CoSi$_{2}$ thermal ALD with alternating Co(CH$_{2}$CHCH$_{2}$)(CO)$_{3}$ and SiH$_{3}$CH$_{3}$ pulses, Co(CH$_{2}$CHCH$_{2}$)(CO)$_{3}$ first, on CoSi$_{2}$(110) with mixed Co–Si termination (doses: 10 Pa for 2 s then 100 Pa for 10 s, with 5 s purges) was studied in a mean-field microkinetic model on r2SCAN+rVV10//rev-vdW-DF2 (worse than guessing on published processes) (remark: this model missed its lab check; the model has no sink for the precursor's carbon, so any that stays limits growth; no growth of CoSi2, with solid C favoured; that may be false, as this functional puts deposition too far uphill), where its net Co GPC at 100 °C equals 0.00 atoms/nm², its net Si GPC at 100 °C equals 0.00 atoms/nm², its net Co GPC at 200 °C equals 0.00 atoms/nm², its net Si GPC at 200 °C equals 0.00 atoms/nm², its net Co GPC at 300 °C equals 0.00 atoms/nm² and its net Si GPC at 300 °C equals 0.00 atoms/nm².